Within HSE06, rhombohedral ordered ScSe0.5S0.5 (R3m, rhombohedral) is found to have a lowest zone-center optical phonon frequency (negative if imaginary) of 168.4 1/cm. F (R-3m) (at 3 GPa) was studied in r2SCAN+D3(BJ), where its lowest zone-center optical phonon frequency (negative if imaginary) equals -30.26 1/cm. orthorhombic K3F2Br (Immm, orthorhombic) (+4.5% strain along the [100] axis, no transverse cell relaxation) was studied in PBEsol, where its lowest zone-center optical phonon frequency (negative if imaginary) equals 43.62 1/cm, its average electronic part of the relative permittivity equals 2.228 and its mean long-wavelength refractive index equals 1.493. Within PBEsol, tetragonal gadolinium vanadate (P4/nbm, tetragonal) (-1% [110] uniaxial strain) is found to have a lowest zone-center optical phonon frequency (negative if imaginary) of 102.9 1/cm. orthorhombic Ta2FeCoPt4 (Cmmm, orthorhombic) was studied in PET-OMat-S (machine-learned potential), where its lowest zone-center optical phonon frequency (negative if imaginary) equals 65.74 1/cm. Within PBEsol, cubic MnRuNiAl (F-43m, cubic) is found to have a lowest zone-center optical phonon frequency (negative if imaginary) of 207.7 1/cm. Ti2PdN (R-3m) was studied in PBEsol, where its lowest zone-center optical phonon frequency (negative if imaginary) equals 100.5 1/cm, its ab-plane electron-phonon resistivity at 300 K equals 18.14 μΩ-cm, its phonon-limited resistivity along the c axis at 300 K equals 56.52 μΩ-cm, its total EPC strength λ equals 0.318 and its average distance an electron travels between collisions at 300 K equals 6.163 nm. Within SevenNet-l3i5 (machine-learned potential), orthorhombic ordered Ta0.25Nb0.75N (Cmm2, orthorhombic) is found to have a lowest zone-center optical phonon frequency (negative if imaginary) of 152.2 1/cm. tetragonal CuGaSnTe4 (I-4, tetragonal) was studied in LDA, where its lowest zone-center optical phonon frequency (negative if imaginary) equals 52.97 1/cm. orthorhombic CsCoS2 (Immm, orthorhombic) (-1.2% [001] uniaxial strain) was studied in PBEsol, where its lowest zone-center optical phonon frequency (negative if imaginary) equals 30.54 1/cm. orthorhombic Cd2Zn2S3Se (Amm2, orthorhombic) was studied in PET-MAD-S 1.6 (machine-learned potential), where its lowest zone-center optical phonon frequency (negative if imaginary) equals 40.24 1/cm, its mean phonon thermal conductivity κph at a temperature of 300 K equals 7.955 W/mK and its average lattice thermal conductivity of the isotopically pure crystal at 300 K equals 8.238 W/mK. rhombohedral Ca2Pd3Ga (R-3m, rhombohedral) was studied in MACE-MPA-0 (machine-learned potential), where its lowest zone-center optical phonon frequency (negative if imaginary) equals 71.61 1/cm. Within SevenNet-0 (machine-learned potential), tetragonal ScPt8 (I4/mmm, tetragonal) is found to have a lowest zone-center optical phonon frequency (negative if imaginary) of 53.52 1/cm. orthorhombic ScHfB4 (Immm, orthorhombic) was studied in SevenNet-l3i5 (machine-learned potential), where its lowest zone-center optical phonon frequency (negative if imaginary) equals 173.5 1/cm. Within PBEsol, tetragonal SrAl2Te4 (P4/nbm, tetragonal) (-3% biaxial strain parallel to (110)) is found to have a lowest zone-center optical phonon frequency (negative if imaginary) of 37.10 1/cm. monoclinic Mg2HgN2 (C2/m, monoclinic) was studied in HSE06, where its lowest zone-center optical phonon frequency (negative if imaginary) equals 54.34 1/cm. Within PBEsol, MgTeSe4 (P2/c) is found to have a lowest zone-center optical phonon frequency (negative if imaginary) of 42.54 1/cm. Within PBEsol, tetragonal MoPt2 (I4/mmm, tetragonal) is found to have a lowest zone-center optical phonon frequency (negative if imaginary) of 85.33 1/cm. Within r2SCAN, orthorhombic Na2AlI3 (Immm, orthorhombic) is found to have a lowest zone-center optical phonon frequency (negative if imaginary) of 19.36 1/cm, an average electronic part of the relative permittivity of 4.914 and a mean long-wavelength refractive index of 2.217. Within r2SCAN, trigonal MgYAlGe2 (P3m1, trigonal) is found to have a lowest zone-center optical phonon frequency (negative if imaginary) of 116.6 1/cm. rhombohedral GaB4N4P (R3m, rhombohedral) was studied in r2SCAN, where its lowest zone-center optical phonon frequency (negative if imaginary) equals 140.0 1/cm. Within PBEsol, monoclinic TiWGeSi3 (C2, monoclinic) is found to have a lowest zone-center optical phonon frequency (negative if imaginary) of 144.9 1/cm, a total EPC strength λ of 0.366 and an average distance an electron travels between collisions at 300 K of 7.151 nm. Within CAM-B3LYP, B3 beryllium selenide (+1.2% biaxial strain parallel to (111)) is found to have a lowest zone-center optical phonon frequency (negative if imaginary) of 488.7 1/cm. Within PBEsol, Mg2CdZnTe4 (P-4m2) (+3% biaxial strain in the (110) plane) is found to have a lowest zone-center optical phonon frequency (negative if imaginary) of 33.40 1/cm.